DFT results

According to hybrid DFT (HSE06), Rh3Al4 (10-11) in No. 166 (film thickness 10.7 Å) has a theoretical energy band gap of 0.00 eV. According to r2SCAN+SOC, a Pb atom occupying an As lattice site (PbAs) in LiRaAgAs2 in No. 119 (site fraction 1/10) has an electronic DOS in a window of about ±0.4 eV centered on the Fermi energy of 0.178 states/eV per atom. At the DFT-PBEsol level, InAl4N2P3 (11-20) in No. 160 (film thickness 3.6 Å) shows a theoretical direct band gap of 1.938 eV. According to DFT (r2SCAN), an Au atom occupying a Ni lattice site (Au(Ni)) in VNi in No. 129 (site fraction 1/16) has a unit-cell edge length a of 2.965 Å, a unit cell dimension c of 5.474 Å, a mean distance between the dopant and its 14 nearest neighbours of 2.716 Å and a relative change in mean atomic volume of 1.992 %. At the hybrid DFT (HSE06) level, the (0001) surface of CaSn2Bi2 in R-3m (8.9 Å film) shows a theoretical energy band gap of 0.48 eV. According to DFT-PBEsol, a neutral Ga-on-In antisite (GaIn) in a sheet of InGa3Se3S (32-atom supercell) has an electron affinity (EA) of 4.05 eV. According to DFT (r2SCAN), Ag substituting for Sn in chalcopyrite CdSnP2 in I-42d (1 in 8) has a unit-cell edge length a of 5.917 Å, a unit cell dimension c of 11.54 Å, a mean distance between the dopant and its 4 nearest neighbours of 2.452 Å and a relative change in mean atomic volume of -1.017 %. At the DFT (r2SCAN) level, Pd4In3Al in No. 123 shows an atomic volume of 16.6 Å³ per atom. At the HSEsol level, Ba4La4SbAs3 in No. 38 shows an electronic DOS in a window of about ±0.4 eV centered on the Fermi energy of 0.714 states/eV per atom and an excess enthalpy over a mechanical mixture of I4/mmm BaLaSb and I4/mmm BaLaAs of 6.442 meV per atom. According to DFT (r2SCAN), a neutral Sn monovacancy (VSn) (8-fold site) in HfSn2SiO8 in No. 119 (48-atom supercell) has a total spin moment per cell of 4 Bohr magnetons and a maximum local spin moment of 0.399 Bohr magnetons. According to DFT (r2SCAN), CoNi2InSb (11-20) in No. 187 (film thickness 6.2 Å) has an electronic DOS in a window of about ±0.2 eV centered on the Fermi energy of 0.816 states/eV per atom. At the DD-RSH-CAM level, a Ba atom occupying a La lattice site (BaLa) in Mg2LaNbN4 in No. 31 (site fraction 1/4) shows a theoretical width of the largest electronic gap close to EF of 2.562 eV, a theoretical electronic gap between occupied and empty levels of 0.879 eV, a total spin moment per cell of 1 Bohr magnetons and a maximum local spin moment of 0.322 Bohr magnetons. According to DFT-PBEsol, PtAg (110) in No. 129 (film thickness 3.9 Å) has a theoretical energy band gap of 0.00 eV. According to DFT (r2SCAN), an In atom occupying a Ca lattice site (InCa) in CaCu2O3 in No. 59 (site fraction 1/8) has a unit-cell edge length a of 4.107 Å, a lattice parameter b of 9.993 Å, a unit cell dimension c of 3.525 Å, a mean distance between the dopant and its 6 nearest neighbours of 2.215 Å and a relative change in mean atomic volume of -0.832 %. According to DFT (r2SCAN), a neutral Ru-on-Co antisite (RuCo) (next to 4 Co, 4 Ru and 4 Ta) in Ta2Ru3Co3 in No. 99 (32-atom supercell) has an average outward displacement of the defect's nearest neighbors of 0.035 Å and a maximum host-atom displacement of 0.046 Å. At the r2SCAN+SOC level, Chevrel phase CaMo6S8 shows an electronic DOS in a window of about ±0.4 eV centered on the Fermi energy of 0.512 states/eV per atom. At the DFT-PBEsol level, a neutral Si-on-Pd antisite (SiPd) (site 3 of 3) in Pd3NiSi4 in No. 6 (32-atom simulation cell, with respect to the elemental phases) shows a formation energy E_f of 2.59 eV. According to r2SCAN+rVV10, NiCuAl2 (110) in No. 225 (film thickness 4.1 Å) has an electronic DOS in a window of about ±0.2 eV centered on the Fermi energy of 0.323 states/eV per atom. According to PET-OMAD-S (machine-learned potential), Ti2Mo3Si4 (100) in No. 14 (film thickness 12.3 Å) has an E_surf of 2.11 J/m^2. At the TASK level, a neutral P monovacancy (VP) (site 4 of 5) in Ga3Al5P5As3 in No. 8 (32-atom supercell) shows a maximum local spin moment of 0.107 Bohr magnetons. According to hybrid DFT (HSE06), RhNbO4 (001) in No. 13 (film thickness 10.2 Å) has a theoretical direct band gap of 2.320 eV. According to MS2, Cu substituting for Al in NiAs-type AlAs in P63/mmc (16.7% Cu) has an electronic DOS in a window of about ±0.4 eV centered on the Fermi energy of 0.343 states/eV per atom. According to hybrid DFT (HSE06), MgCd2Te2Se in No. 1 has a density of 4.980 g/cc, an average nearest-neighbor distance of 2.681 Å, a unit-cell edge length a of 7.804 Å, a lattice parameter b of 7.809 Å, a unit cell dimension c of 7.813 Å and an average distance between Te and its 4 nearest neighbours of 2.816 Å. At the DFT (r2SCAN) level, Y3GeTe2 in Immm shows an electronic DOS in a window of about ±0.4 eV centered on the Fermi energy of 0.324 states/eV per atom. According to MACE-MPA-0+D3(BJ) (machine-learned potential), InGaO2 (10-10) in No. 166 (film thickness 3.5 Å) has an E_surf of 1.09 J/m^2. At the DFT-PBEsol level, MnGa2O4 (010) in No. 12 (film thickness 7.5 Å) (remark: not the ground state) shows an E_surf of 1.20 J/m^2. At the PET-MAD-S 1.6 (machine-learned potential) level, an Al atom occupying a Ga lattice site (AlGa) (13-fold site) in BaPtPd2Ga4 in No. 166 (site fraction 1/16) shows a substitutional energy of -0.72 eV. At the HISS level, a Mg atom occupying a Pb lattice site (MgPb) in pyrite-type PbO2 in No. 205 (x_Mg = 12.5%) shows a theoretical width of the largest electronic gap close to EF of 0.249 eV, a theoretical electronic gap between occupied and empty levels of 0.000 eV, a total spin moment per cell of 2 Bohr magnetons and a maximum local spin moment of 0.333 Bohr magnetons. As measured, undoped PbO2 (β, P42/mnm) has an optical gap of 1.7 eV. According to hybrid DFT (HSE06), Y2RhGa3 (10-10) in No. 194 (film thickness 14.2 Å) (remark: doubtful: it includes the strain energy of another functional's geometry) has an E_surf of 1.14 J/m^2. According to DFT (r2SCAN), NiAu2Ag3Pd6In3 in Cm (remark: doubtful: the run may have ended in a false, metastable or unconverged electronic or spin state) has an electronic DOS in a window of about ±0.4 eV centered on the Fermi energy of 0.596 states/eV per atom, a degree of spin polarisation around EF of -30.28 %, a maximum local spin moment of 0.979 Bohr magnetons and an excess enthalpy over a mechanical mixture of R3m AuAgPd2In and R3m NiAgPd2In of 16.67 meV per atom. According to SG4, K2HOBr (100) in No. 11 (film thickness 19.0 Å) has a theoretical direct band gap of 3.399 eV. According to DFT (r2SCAN), TiNi3Al4 (100) in No. 139 (film thickness 9.7 Å) has an electronic DOS in a window of about ±0.2 eV centered on the Fermi energy of 0.580 states/eV per atom, a degree of spin polarisation around EF of 5.60 % and a maximum local spin moment of 1.265 Bohr magnetons.